DFT results

Within r²SCAN, a thin (100)-oriented layer of MoTa4 (about 11 Å thick ({210} on the underlying cubic axes)) is found to have a work function of 4.01 eV. Within HSE06, a (100)-oriented NbLaPO surface in P4/nmm (8.0 Å film) is found to have a work function of 3.55 eV. a (11-20)-oriented Sc2MgO surface in R3m (8.0 Å film) was studied in LDA, where its calculated energy band gap equals 0.00 eV. Within SOGGA, a thin (100)-oriented layer of Ga3Mn2Ti (about 8 Å thick ({110} on the underlying tetragonal axes)) (remark: doubtful) is found to have a net magnetic moment μ of 0.78 μB per atom. Ga20AlIr6Sc3 in C2 was studied in PBEsol, where its density of states within about 0.4 eV of the Fermi energy equals 0.423 states/eV per atom. a (100)-oriented W3Ta2Si10 surface in C2/m (12.5 Å film) was studied in r2SCAN+rVV10, where its work function equals 4.70 eV. The W_{Al} defect (site 3 of 3) in Al5Mo in P6_322 (1 in 30) was studied in r2SCAN+SOC (remark: doubtful: it includes the strain energy of another functional's geometry), where its substitution energy equals 1.34 eV. Within HSE06, Cu6NiCo3 in C2 is found to have a net magnetic moment μ of 0.70 μB per atom.